We ran transition-state theory on r2SCAN+rVV10 on the reaction MoO2Cl2 → MoO2Cl* + Cl* at a full inhibitor layer of aniline (bound by aniline → C6H6N* + H*; 1.7 per nm²) on bare amorphous HfO$_2$ surface (1.19 nm² slab cell, gas phase at 10 Pa) (remark: not checked against measurements; from a constrained structure, not a true saddle; in the adsorbed product the ligand only bridges to the surface; no saddle was found; one patch of a glass that a learned potential made; the product can fall back, so it assumes a further step that takes 1 s; with estimated vibrations) and found that its log10 of the net turnover frequency in s⁻¹ at 250 °C, neglecting competing reactions is -4.9, its log10 of the net turnover frequency in s⁻¹ at 400 °C, neglecting competing reactions is -5.5 and its log10 of the net turnover frequency in s⁻¹ at 550 °C, neglecting competing reactions is -6.9. When the reaction HfCpCl3 → C5H4Cl3Hf* + H* (by C-H scission; HfCpCl3 = trichloro(cyclopentadienyl)hafnium) at a full inhibitor layer of aniline (bound by aniline → C6H6N* + ½ H2; 2.7 per nm²) on bare W(110) (1.48 nm² cell, gas at 10 Pa) is calculated with transition-state theory on r2SCAN+rVV10 (remark: not checked against measurements; assumes that the H is carried off; with estimated vibrations), the log10 of the net turnover frequency in s⁻¹ at 150 °C, neglecting competing reactions is -9.9, the log10 of the net turnover frequency in s⁻¹ at 250 °C, neglecting competing reactions is -8.4 and the log10 of the net turnover frequency in s⁻¹ at 350 °C, neglecting competing reactions is -7.3.